| Formula | Symmetry | System | Method | Result |
|---|---|---|---|---|
| L11 CuNi | R3̄m, no. 166 | - | HISS | D(E) averaged from about 0.2 eV below to about 0.2 eV above EF 0.145 states/eV per atom; spin polarization near EF 40.17 %; largest atomic spin magnetic moment 1.172 Bohr magnetons |
| ScRuCo₂C | P4/mmm, no. 123 | -1% isotropic strain within the (001) plane | optB88-vdW | D(E) averaged from about 0.2 eV below to about 0.2 eV above EF 0.436 states/eV per atom; spin polarization near EF -40.18 %; largest atomic spin magnetic moment 0.517 Bohr magnetons; strain energy 3.573 meV per atom; average in-plane normal stress (+ tensile, − compressive) -4.822 GPa |
| PrAuPb | P6₃mc, no. 186 | - | LDA (VWN) | D(E) averaged from about 0.2 eV below to about 0.2 eV above EF 4.333 states/eV per atom; spin polarization near EF 96.04 %; largest atomic spin magnetic moment 2.106 Bohr magnetons |
| HfMo₃C₄ | Cmmm, no. 65 | - | DFT-HSE06 | D(E) averaged from about 0.2 eV below to about 0.2 eV above EF 0.417 states/eV per atom; Hill-averaged shear modulus GH 207.1 GPa; Young's modulus (Voigt–Reuss–Hill average) 516.6 GPa; Poisson's ratio (Voigt–Reuss–Hill average) 0.247; longitudinal sound velocity vl (polycrystalline) 7.823 km s⁻¹; transverse sound velocity vt of the polycrystalline aggregate 4.535 km s⁻¹ |
| TiTa₂Pt | Ama2, no. 40 | - | DFT-PBEsol | D(E) averaged from about 0.2 eV below to about 0.2 eV above EF 0.542 states/eV per atom; Hill-averaged shear modulus GH 115.9 GPa; Young's modulus (Voigt–Reuss–Hill average) 296.7 GPa; Poisson's ratio (Voigt–Reuss–Hill average) 0.280; longitudinal sound velocity vl (polycrystalline) 4.977 km s⁻¹; transverse sound velocity vt of the polycrystalline aggregate 2.753 km s⁻¹ |
| CoPdGe₂Si₂ | R3̄m, no. 166 | - | DFT-r2SCAN | D(E) averaged from about 0.2 eV below to about 0.2 eV above EF 0.250 states/eV per atom; ħω_p (directional average) 4.572 eV; bare in-plane plasma frequency ωp,ab 5.152 eV; c-axis unscreened plasma energy 3.100 eV; directionally averaged resistivity–mean free path product 17.33 10⁻¹⁶ Ω m²; in-plane ρλ product 14.18 10⁻¹⁶ Ω m² |
| CaCdCu₄ | F4̄3m, no. 216 | - | HISS+SOC | D(E) averaged from about 0.2 eV below to about 0.2 eV above EF 0.411 states/eV per atom |
| YZrAu₂Ge₂ | P3m1, no. 156 | - | PBEsol+SOC | D(E) averaged from about 0.2 eV below to about 0.2 eV above EF 0.568 states/eV per atom |
| Pt4Cu | I4/mmm | - | optB88-vdW | D(E) averaged from about 0.2 eV below to about 0.2 eV above EF 1.636 states/eV per atom |
| Cu₂In₂Sn | P3̄m1, no. 164 | - | DFT (LDA) | D(E) averaged from about 0.2 eV below to about 0.2 eV above EF 0.327 states/eV per atom |
| ZnLaSn | P4/nmm, no. 129 | at the lattice parameters of MgLaSn | HISS+SOC | D(E) averaged from about 0.2 eV below to about 0.2 eV above EF 0.536 states/eV per atom |
| Si2GeSn | R3m | +2.4% biaxial strain in the (0001) plane | DFT-PBEsol | D(E) averaged from about 0.2 eV below to about 0.2 eV above EF 0.051 states/eV per atom; strain energy 11.68 meV per atom; average in-plane normal stress (+ tensile, − compressive) 3.286 GPa |